compound & case & functional & remark & result \\
\hline
the gas-phase reaction Ru(tmm)(CO)2 + HOSiH2OSiH2OH → RuH(OSiH2OSiH2OH)(tmm)(CO)2 & second reactant: a molecular model of a pair of neighbouring silanols; surface modeled: silica; tmm: trimethylenemethane & ωB97X-D3(BJ) & the new group bends back onto the metal, which a surface may not allow; a species has a lower, rearranged form; a species is a high-lying triplet, not what would really form & H-O distance (broken bond, in the product) 2.61 Å; H-O Mayer bond order (broken bond, in the product) 0.00; Ru-H distance (new bond in the product) 1.56 Å; Ru-H Mayer bond order (new bond in the product) 0.87; Ru-O distance (new bond in the product) 2.05 Å; Ru-O Mayer bond order (new bond in the product) 0.49 \\
transition state of the gas-phase silylation Ir(acac)(CO)2 + SiHCl3 → Ir(SiCl3)(CO)2 + Hacac & singlet path, step 2 of 2; Hacac: acetylacetone (enol), acac: acetylacetonate & ωB97X-D3(BJ) & - & H-O distance (bond that the reaction forms) 1.80 Å; H-O Mayer bond order (bond that the reaction forms) 0.05 \\
transition state of the gas-phase reaction Hf(CH3O)3Cp + SiF(OH)(OSiH3)2 → Hf(OSiF(OSiH3)2)(CH3O)2Cp + CH3OH & singlet path; second reactant: a molecular model of a silanol beside a fluoride; surface modeled: silica & ωB97X-D3(BJ) & - & H-O distance (forming bond) 1.28 Å; H-O Mayer bond order (forming bond) 0.38 \\
reactant complex of the gas-phase reaction CoCp(CO) + Si(OH)(CH3)(OSiH3)2 → CoH(OSi(CH3)(OSiH3)2)Cp(CO) & triplet; second reactant: a molecular model of a silanol beside a methyl; surface modeled: a low-k organosilicate & ωB97X-D3(BJ) & - & H-O distance (bond that the reaction breaks) 0.96 Å; H-O Mayer bond order (bond that the reaction breaks) 0.91; Co-H distance (bond that the reaction forms) 2.89 Å; Co-H Mayer bond order (bond that the reaction forms) 0.00; Co-O distance (bond that the reaction forms) 2.35 Å; Co-O Mayer bond order (bond that the reaction forms) 0.17 \\
transition state (TS) of CH3CH2OH(g) + cyclo[OSiH2OSiH2OSiH2](g) → CH3CH2OSiH2OSiH2OSiH2OH(g) & singlet path; second reactant: a molecular model of a siloxane ring of three Si; surface modeled: silica & ωB97X-D3(BJ) & - & H-O distance (breaking bond) 1.12 Å; H-O Mayer bond order (breaking bond) 0.59; Si-O distance (breaking bond) 2.01 Å; Si-O Mayer bond order (breaking bond) 0.58; H-O distance (forming bond) 1.30 Å; H-O Mayer bond order (forming bond) 0.34 \\
transition state of the gas-phase reaction Mo(CO)5 + Si(OH)2(OSiH3)2 → MoH(OSi(OH)(OSiH3)2)(CO)5 & singlet path; second reactant: a molecular model of a geminal silanol; surface modeled: silica & ωB97X-D3(BJ) & - & H-O distance (breaking bond) 1.50 Å; H-O Mayer bond order (breaking bond) 0.19; Mo-H distance (forming bond) 1.72 Å; Mo-H Mayer bond order (forming bond) 0.49; Mo-O distance (forming bond) 2.21 Å; Mo-O Mayer bond order (forming bond) 0.39 \\
reactant complex of the gas-phase reaction Mo(MeCp)(CO)(NO) + Si(OH)2(OSiH3)2 → MoH(OSi(OH)(OSiH3)2)(MeCp)(CO)(NO) & singlet; second reactant: a molecular model of a geminal silanol; surface modeled: silica & ωB97X-D3(BJ) & - & H-O distance (bond that the reaction breaks) 0.96 Å; H-O Mayer bond order (bond that the reaction breaks) 0.93; Mo-H distance (bond that the reaction forms) 4.64 Å; Mo-H Mayer bond order (bond that the reaction forms) 0.00; Mo-O distance (bond that the reaction forms) 4.26 Å; Mo-O Mayer bond order (bond that the reaction forms) 0.00 \\
gas-phase reaction RuO4 + Si(OOH)(OSiH3)3 → RuO3(OOSi(OSiH3)3)(OH) & second reactant: a molecular model of a hydroperoxide; surface modeled: silica & ωB97X-D3(BJ) & a species has a lower, rearranged form & H-O distance (broken bond, in the product) 2.14 Å; H-O Mayer bond order (broken bond, in the product) 0.00; Ru-O distance (new bond in the product) 2.03 Å; Ru-O Mayer bond order (new bond in the product) 0.70; H-O distance (new bond in the product) 0.99 Å; H-O Mayer bond order (new bond in the product) 0.89 \\
the transition state of the gas-phase reaction CH3CH2OH + cyclo[OSiH2OSiH2OSiH2OSiH2] → CH3CH2OSiH2OSiH2OSiH2OSiH2OH & singlet path; second reactant: a molecular model of a siloxane ring of four Si; surface modeled: silica & ωB97X-D3(BJ) & - & H-O distance (breaking bond) 1.11 Å; H-O Mayer bond order (breaking bond) 0.60; Si-O distance (breaking bond) 2.03 Å; Si-O Mayer bond order (breaking bond) 0.53; H-O distance (forming bond) 1.32 Å; H-O Mayer bond order (forming bond) 0.32 \\
reactant complex of the gas-phase reaction Hf(CH3O)3Cp + SiH3OH → Hf(OSiH3)(CH3O)2Cp + CH3OH & singlet; second reactant: a molecular model of a lone silanol, in its smallest model; surface modeled: silica & ωB97X-D3(BJ) & - & H-O distance (bond that the reaction forms) 2.87 Å; H-O Mayer bond order (bond that the reaction forms) 0.00 \\
gas-phase reaction CH3C(O)OH + Si(OH)(OSiH3)3 → H2O + Si(OSiH3)3(OC(O)(CH3)) & second reactant: a molecular model of a lone silanol; surface modeled: silica & ωB97X-D3(BJ) & - & H-O distance (reacting bond in the first reactant) 0.97 Å; H-O Mayer bond order (reacting bond in the first reactant) 0.95; Si-O distance (reacting bond in the second reactant) 1.63 Å; Si-O Mayer bond order (reacting bond in the second reactant) 1.34; Hirshfeld charge on the Si at the reaction site in the second reactant 0.61 e \\
reactant complex of the gas-phase protolysis Co(acac)2 + N2H4 → Co(NH2NH)(acac) + Hacac & quartet; Hacac: acetylacetone (enol), acac: acetylacetonate & ωB97X-D3(BJ) & - & H-O distance (bond that the reaction forms) 2.19 Å; H-O Mayer bond order (bond that the reaction forms) 0.03 \\
the reactant complex of the gas-phase protolysis Rh(acac)3 + CH3OH → Rh(CH3O)(acac)2 + Hacac & singlet; Hacac: acetylacetone (enol), acac: acetylacetonate & ωB97X-D3(BJ) & - & H-O distance (bond that the reaction forms) 1.92 Å; H-O Mayer bond order (bond that the reaction forms) 0.02 \\
the reactant complex of the gas-phase protolysis Cu(acac)2 + CH3OH → Cu(CH3O)(acac) + Hacac & doublet; Hacac: acetylacetone (enol), acac: acetylacetonate & ωB97X-D3(BJ) & - & H-O distance (bond that the reaction forms) 2.63 Å; H-O Mayer bond order (bond that the reaction forms) 0.00 \\
transition state of the gas-phase reaction Hf(CH3O)3Cp + SiH3OH → Hf(OSiH3)(CH3O)2Cp + CH3OH & singlet path; second reactant: a molecular model of a lone silanol, in its smallest model; surface modeled: silica & ωB97X-D3(BJ) & - & H-O distance (forming bond) 1.24 Å; H-O Mayer bond order (forming bond) 0.43 \\
reactant complex of the gas-phase protolysis Cu(acac)2 + HCOOH → Cu(HCOO)(acac) + Hacac & doublet; Hacac: acetylacetone (enol), acac: acetylacetonate & ωB97X-D3(BJ) & - & H-O distance (bond that the reaction forms) 1.72 Å; H-O Mayer bond order (bond that the reaction forms) 0.09 \\